Simulation summary

compound  space group  system  theory  remark  result
LaBiCu2O2S2  P4mm  -  r2SCAN  -  per cent change in a-axis length for a unit-cell volume change of 1 per cent 0.24; percent change in lattice parameter c per 1% change in volume 0.51
Zr2Pd2AlSb  I-42d  holes  HSE06 with spin–orbit coupling  -  thermopower at 300 K for a doping level of 1e+18 cm⁻³ 679 μV K⁻¹; thermopower at 300 K for a doping level of 1e+19 cm⁻³ 481 μV K⁻¹; thermopower at 300 K for a doping level of 1e+20 cm⁻³ 287 μV K⁻¹; thermopower at 300 K for a doping level of 1e+21 cm⁻³ 117 μV K⁻¹
K2TeOF4  No. 63  -  r2SCAN  has imaginary modes  minimum phonon frequency (negative if imaginary) -73 cm^-1; max. phonon frequency 878 cm^-1; maximum ωLO(Γ) 878 cm^-1
WMo3  No. 10  -  r2SCAN  -  square root of the per-axis mean-square displacement (MSD) of W at 0 K 0.026 angstrom; square root of the per-axis mean-square displacement (MSD) of Mo at 0 K 0.031 angstrom